Crystal & Space group & Case & Functional & Remark & Result \\
\hline
LaAgSi & I4$_1$md, no. 109 & - & DFT (r2SCAN) & - & mean density of states in a window of roughly ±0.2 eV centred on E$_F$ 0.649 states/eV per atom \\
CoSi & Immm, no. 71 & - & HISS & - & mean density of states in a window of roughly ±0.2 eV centred on E$_F$ 0.154 states/eV per atom; Fermi velocity averaged over the Fermi surface 6.177 10⁵ m/s \\
Ti5Ga & Cmmm & +2% uniaxial strain along [001] & hybrid DFT (HSE06) & - & mean density of states in a window of roughly ±0.2 eV centred on E$_F$ 0.905 states/eV per atom \\
RhPdCuAl & F$\bar{4}$3m, no. 216 & - & optB88-vdW & - & mean density of states in a window of roughly ±0.2 eV centred on E$_F$ 0.261 states/eV per atom; Fermi velocity averaged over the Fermi surface 6.715 10⁵ m/s \\
Nb$_3$CrMo$_4$ & P4/mmm, no. 123 & cell parameters taken from Nb$_3$TiMo$_4$ & rMS-RPBEl & - & mean density of states in a window of roughly ±0.2 eV centred on E$_F$ 0.556 states/eV per atom \\
CuAl$_7$ & Cmmm, no. 65 & - & SG4 & - & mean density of states in a window of roughly ±0.2 eV centred on E$_F$ 0.344 states/eV per atom \\
Ti$_2$CN & P6$_3$/mmc, no. 194 & - & rSCAN & - & mean density of states in a window of roughly ±0.2 eV centred on E$_F$ 0.375 states/eV per atom \\
Cr$_2$Mn & Cmcm, no. 63 & (010) biaxial strain, ε = -1.6% & DFT (r2SCAN) & - & mean density of states in a window of roughly ±0.2 eV centred on E$_F$ 1.067 states/eV per atom; strain energy 9.055 meV per atom; mean in-plane stress σ$_∥$ (positive = tensile) -8.489 GPa \\
BaPt$_4$Cd & F$\bar{4}$3m, no. 216 & (001) biaxial strain, ε = +1% & r2SCAN+SOC & - & mean density of states in a window of roughly ±0.2 eV centred on E$_F$ 0.748 states/eV per atom; strain energy 1.891 meV per atom; mean in-plane stress σ$_∥$ (positive = tensile) 1.503 GPa \\
Hf$_2$Sn & P6$_3$/mmc, no. 194 & - & HISS & doubtful & mean density of states in a window of roughly ±0.2 eV centred on E$_F$ 0.247 states/eV per atom \\
AuPd$_2$ & I4/mmm, no. 139 & - & DFT (LDA) & - & mean density of states in a window of roughly ±0.2 eV centred on E$_F$ 1.350 states/eV per atom; Fermi velocity averaged over the Fermi surface 3.028 10⁵ m/s \\
YNb$_2$Ge$_2$ & I4/mmm, no. 139 & - & DFT (r2SCAN) & - & mean density of states in a window of roughly ±0.2 eV centred on E$_F$ 0.280 states/eV per atom; polarization-averaged intraband plasma energy 3.992 eV; ab-plane unscreened plasma frequency 4.594 eV; bulk resistivity × MFP, directional mean 20.61 10⁻¹⁶ Ω m²; ρ$_{0λ}$ within the basal plane 16.58 10⁻¹⁶ Ω m²; c-axis resistivity–mean free path product 40.17 10⁻¹⁶ Ω m² \\
Pd$_4$AuCu & P4/mmm, no. 123 & - & DFT (r2SCAN) & - & mean density of states in a window of roughly ±0.2 eV centred on E$_F$ 1.223 states/eV per atom; polarization-averaged intraband plasma energy 5.853 eV; ab-plane unscreened plasma frequency 6.070 eV; intraband plasma frequency ω$_p$ (E ∥ c) 5.391 eV; bulk resistivity × MFP, directional mean 7.796 10⁻¹⁶ Ω m²; ρ$_{0λ}$ within the basal plane 7.139 10⁻¹⁶ Ω m² \\
Ta$_2$NbRu & Fm$\bar{3}$m, no. 225 & - & DFT-PBEsol & - & mean density of states in a window of roughly ±0.2 eV centred on E$_F$ 0.607 states/eV per atom; Fermi velocity averaged over the Fermi surface 4.903 10⁵ m/s; Hill-averaged shear modulus G$_H$ 100.4 GPa; modulus of elasticity (Hill average) 264.3 GPa; elastic tensor component C$_{11}$ 410.5 GPa; elastic tensor component C$_{12}$ 154.3 GPa \\
HfTaN & P3m1, no. 156 & cell parameters taken from HfZrN & MS2 & - & mean density of states in a window of roughly ±0.2 eV centred on E$_F$ 0.251 states/eV per atom; Fermi velocity averaged over the Fermi surface 4.301 10⁵ m/s \\
RuB & Immm, no. 71 & - & hybrid DFT (HSE06) & - & mean density of states in a window of roughly ±0.2 eV centred on E$_F$ 0.235 states/eV per atom; Fermi velocity averaged over the Fermi surface 7.864 10⁵ m/s \\